First-principles data

dissociative electron attachment to gas-phase InOI yielding InO⁻ + I / PBE0-D3(BJ)//ωB97X-D3(BJ) (remark: not checked against measurements) / thermochemical threshold at 0 K 0.10 eV
Co5B16 (Pmma) / optB88-vdW//rev-vdW-DF2 (remark: not checked against measurements) / harmonic formation enthalpy at 298 K -0.143 eV atom⁻¹
Heusler LiAg2In (Fm-3m), r2SCAN structure / PBEsol / average carrier speed at the Fermi level 12.8 ×10⁵ m/s
La2Au (Pnma), r2SCAN structure, axes b < a < c / LAK + Boltzmann transport with a constant relaxation time (remark: the same calculation in r2SCAN missed its lab check on Hall coefficients for a constant mean free path; a component's sign depends on the scattering that is assumed; so anisotropic that a polycrystal's value can lie far from the mean) / ordinary Hall coefficient R_0 at 295 K in a weak field parallel to a (negative for electron-like carriers) 1.99 ×10⁻¹⁰ m³/C / 295 K ordinary Hall coeff. (low field, B along b, − for electrons, + for holes) 6.30 ×10⁻¹⁰ m³/C / ordinary Hall coefficient R_0 in the low-field limit (T = 295 K, H ∥ c, negative for electrons) 0.187 ×10⁻¹⁰ m³/C / orientationally averaged weak-field ordinary Hall coefficient at 295 K 2.82 ×10⁻¹⁰ m³/C
polar Pca2₁ Hf0.5Zr0.5O2 containing Zn on 6.25% of cation sites together with compensating O-site vacancies on 3.12% of O sites, stress-free, one quasi-random Hf15Zr15Zn2O62 cell, uniform polarization reversal with oxygen crossing the cation planes, through Pbcm / PBEsol (remark: the same calculation in r2SCAN+rVV10 missed its lab check; real films switch at far lower fields) / homogeneous-switching coercive field from the path's steepest slope, forward 21.0 MV/cm / E_c,int from the path's maximum slope, backward direction 14.3 MV/cm
monoclinic hafnium(IV) oxide, N at the O position next to H at an interstitial site, on the O site with 3 Hf neighbours at a mean 2.08 Å, net spin 1 μB at charge +3 and 0 μB at charge +2, in a metastable form at charge +2 / DD-r2SCAN + one-dimensional multiphonon theory with HSE06 coupling (remark: one charge is never the lowest (negative U); it has rearranged away from the named sites; the pair isn't bound at some charges; the host also self-traps holes; from an extrapolated curve; the repulsion is overstated; such values missed their lab check badly, and real capture can be far faster) / σ_p (direct multiphonon, 300 K, q = +2) 1.5e-21 cm²
amorphous SiO2 with 4.1 OH/nm², reaction O-H* + AlMe2(OiPr) → O-AlMe(OiPr)* + CH4 (AlMe2(OiPr) = isopropoxodimethylaluminium), 1.45 nm² cell, gas at 10 Pa / transition-state theory on rev-vdW-DF2//r2SCAN+rVV10 (remark: this method missed its lab check on sticking probabilities; one patch of a glass that a learned potential made; the adsorbed and transition states count from slightly different forms of the surface; the slab has a lower form; with estimated vibrations) / log10[k(250 °C)/s⁻¹] for the adsorbed precursor state reacting 7.0
Si2H6 on I/Mo(110) at an I precoverage of 6.2 atoms/nm², 1.12 nm² cell / rev-vdW-DF2 (remark: it may split as it lands) / Bader charge on the adsorbate (net) -0.03 e / ΔWF on adsorption 0.01 eV / top harmonic vibrational frequency of the adsorbed species 2166 cm-1
W (Im-3m), interstitial He, in the lowest form on its migration path / PBEsol (remark: this method missed its lab check) / algebraically smallest eigenvalue of P_ij, the elastic dipole tensor (positive if the crystal expands) 10.0 eV / intermediate principal elastic dipole component (sign convention: positive = expansive) 10.7 eV / elastic dipole tensor, max. principal value (> 0 for expansion) 10.7 eV
bare Ru(0001), F atom (in C2H6FSi; bonded to Si, and to Ru of the surface) of reacted SiMe3F (split into C2H6FSi (on Ru) and CH3 (on Ru)), coverage 0.99 per nm² / RPBE ΔSCF on r2SCAN+rVV10 geometries (remark: its lab check passed, but had no case like this; other products may be lower) / F 1s core-level binding energy relative to E_F (calibrated against one experimental peak) 685.09 eV
orthorhombic nickel monosilicide (Pnma, orthorhombic), Ni-vacancy-assisted migration of Ni-site Zr, path: the lowest for long-range travel along one line / r2SCAN (remark: a rival form or path lies close; not checked against measurements) / lowest principal value of the migration dipole tensor, P_saddle − ⟨P_ground⟩ with the ground state averaged over its orientations (positive when it dilates the lattice) -2.0 eV / intermediate principal value of the saddle-point elastic dipole tensor relative to the orientation-averaged ground state (positive = expansive) 2.8 eV / maximum eigenvalue of the elastic dipole difference P_saddle − ⟨P_gs⟩, with ⟨ ⟩ the average over orientations (positive = expansive) 22.5 eV
elemental silicon, substitutional Al dopant next to Cu at an interstitial site, charge 0, atom: Al with 1 Cu at 2.37 Å and 4 Si at 2.37 to 2.48 Å, part of the defect / PBEsol ΔSCF on r2SCAN geometries (remark: such values missed their lab check, which had only other elements; one k-point can split like atoms by about 0.3 eV) / Al 2p BE shift referenced to the aluminum-on-silicon defect with charge -1 0.58 eV
hafnium zirconate (Pc, monoclinic), Cu at the Hf position, net spin 3 μB at charge +2 and 4 μB at charge +1, in a metastable form at charge +2 / HISS (remark: the same atoms are lower as another defect; may be a broken-symmetry spin state; one charge is never the lowest (negative U); the spin is unsure; the host also self-traps holes; such values missed their lab check) / E_opt (vertical), hole photoionization to the valence band from charge +2 2.29 eV
free-standing (111)-cut slab of CaF₂-type CeO2 (Fm-3m) containing 5 cation planes, bare / r2SCAN+rVV10 (remark: not checked against measurements) / effective coordination number (ECoN) of cation layer 1, counted from the surface (average of the two surfaces) 7.0 / effective coordination number (ECoN) of cation layer 2, counted from the surface (average of the two surfaces) 8.0 / effective coordination number (ECoN) of cation layer 3, counted from the surface (average of the two surfaces) 8.0
Si–N bond scission by aqueous HF/CH3COOH in the SiN_x model cluster Si(NH2)3-NH2, 3 further explicit waters, etchant at 1 mol/L, its parts already together, associative path / LC-ωPBE-D3(BJ)/SMD//B3LYP-D4 (remark: this method missed its lab check; the change with temperature is unreliable; ωB97M-V's Si-N barriers are far below those from measured etch rates) / log10 of the pseudo-first-order Eyring rate constant per bond in s⁻¹ at 80 °C and 1 mol/L preassociated etchant 6.4
diamond-structure Si (Fd-3m) in which Ge replaces 1.85% of the atoms (N_Ge = 9.2×10²⁰ cm⁻³), periodic array of neutral dopants, at the undoped r2SCAN lattice, no spin-orbit coupling / r2SCAN (remark: not checked against measurements) / ratio of free-carrier concentration in the host bands to dopant concentration 0.00